DFT results

crystal; system; theory; remark; result
amorphous In-Ga-Zn oxide (In:Ga:Zn = 1:4:1); "O atom (bonded to 3 In; 2.72 Å from the defect) at an O vacancy holding one H (charge -1; as H on metal; the missing O was bonded to 3 Ga; nearest metals Ga at 1.7 Å, Ga at 1.7 Å, Ga at 1.7 Å, Ga at 3.5 Å and Ga at 3.7 Å)"; LAK on r2SCAN geometries; "such values missed their lab check; a learned potential made the glass; metals trap two of the electrons, and in HSE06 such forms are almost never as stable as charge +1"; NQCC C_Q for ¹⁷O 5.48 MHz
amorphous In-Ga-Zn-O (In:Ga:Zn = 4:1:1); O atom (bonded to 3 In at 2.04 to 2.13 Å), sample 7, generated by quenching, no defect introduced; r2SCAN; "such values missed their lab check; a learned potential made the glass"; "NQCC C_Q for ¹⁷O 4.99 MHz; asymmetry parameter η of the electric field gradient tensor 0.14"
non-crystalline In2O3; "O atom (bonded to 4 In; 3.55 Å from the defect) at an O vacancy (charge 0; the missing O was bonded to 4 In; nearest metals In at 2.0 Å, In at 2.1 Å, In at 2.3 Å, In at 2.8 Å and In at 3.4 Å)"; r2SCAN; "such values missed their lab check; a learned potential made the glass; the structure isn't a minimum in HSE06; it may ionize in a larger cell"; "NQCC C_Q for ¹⁷O 0.92 MHz; asymmetry parameter η of the electric field gradient tensor 0.61"
amorphous In-Ga-Zn oxide (In:Ga:Zn = 2:3:1); O atom (bonded to 1 In and 2 Ga at 1.85 to 2.18 Å), defect-free, quenched sample 5; r2SCAN; "such values missed their lab check; a learned potential made the glass"; "NQCC C_Q for ¹⁷O 5.60 MHz; asymmetry parameter η of the electric field gradient tensor 0.53"
amorphous In-Ga-Zn-O (In:Ga:Zn = 3:1:2); "O atom (bonded to 3 In and 1 Zn; 2.88 Å from the defect) at interstitial H (charge -1; as H on metal; nearest metals Zn at 1.7 Å, In at 1.9 Å, In at 2.2 Å, In at 2.8 Å and In at 3.2 Å)"; LAK on r2SCAN geometries; "such values missed their lab check; a learned potential made the glass; usually not the lowest form at this charge"; NQCC C_Q for ¹⁷O -3.56 MHz
amorphous In-Ga-O with In:Ga = 3:1; "O atom (bonded to 3 In; to 4 In without the defect; 3.29 Å from the defect) at interstitial H (charge -1; as H on metal; nearest metals Ga at 1.6 Å, In at 2.4 Å, In at 3.1 Å, In at 3.3 Å and Ga at 3.6 Å)"; LAK on r2SCAN geometries; "such values missed their lab check; a learned potential made the glass; usually not the lowest form at this charge; includes a lasting rearrangement of the glass"; NQCC C_Q for ¹⁷O 1.65 MHz
amorphous In-Ga oxide (In:Ga = 1:5); O atom (bonded to 3 In and 1 Ga at 1.88 to 2.44 Å), defect-free, quenched sample 7; r2SCAN; "such values missed their lab check; a learned potential made the glass"; "NQCC C_Q for ¹⁷O 3.16 MHz; asymmetry parameter η of the electric field gradient tensor 0.59"
amorphous In-Ga-O with In:Ga = 2:1; "O atom (bonded to 3 In and 1 Ga; 3.58 Å from the defect) at an O vacancy (charge +2; the missing O was bonded to 3 In and 1 Ga; nearest metals In at 2.3 Å, Ga at 2.4 Å, In at 2.5 Å, In at 3.2 Å and Ga at 3.5 Å)"; LAK on r2SCAN geometries; "such values missed their lab check; a learned potential made the glass"; NQCC C_Q for ¹⁷O 2.52 MHz